Calculated properties

Boltzmann transport with scattering in proportion to the density of states (r²SCAN's bands fitted to HSE06's, with spin-orbit coupling) predicts that chalcopyrite MgSnP2 (temperature: 600, bands: hse06, doping: 21) has a thermopower at 600 K for electron doping of 10²¹ cm⁻³ in the DOS scattering model of -8 μV K⁻¹ and a Seebeck coefficient α with DOS-proportional scattering at a p-type doping level of 10²¹ cm⁻³ and 600 K of 62 μV K⁻¹.
Boltzmann transport with scattering in proportion to the density of states (r²SCAN's bands fitted to HSE06's, with spin-orbit coupling) gives Cs2Li2TiO4 (P-1) a thermopower at 600 K for electron doping of 10²¹ cm⁻³ in the DOS scattering model of 33 μV K⁻¹ and a Seebeck coefficient α with DOS-proportional scattering at a p-type doping level of 10²¹ cm⁻³ and 600 K of 155 μV K⁻¹.
Boltzmann transport with scattering in proportion to the density of states (r²SCAN's bands fitted to HSE06's, with spin-orbit coupling) gives vacancy-ordered double perovskite Cs2TiCl6 a thermopower at 600 K for electron doping of 10²¹ cm⁻³ in the DOS scattering model of -166 μV K⁻¹ and a Seebeck coefficient α with DOS-proportional scattering at a p-type doping level of 10²¹ cm⁻³ and 600 K of 177 μV K⁻¹.
scattering in proportion to the density of states in r²SCAN with spin-orbit coupling predicts that cubic Cs2TiI6 (temperature: 600, doping: 21) has a thermopower at 600 K for electron doping of 10²¹ cm⁻³ in the DOS scattering model of -128 μV K⁻¹ and a Seebeck coefficient α with DOS-proportional scattering at a p-type doping level of 10²¹ cm⁻³ and 600 K of 79 μV K⁻¹.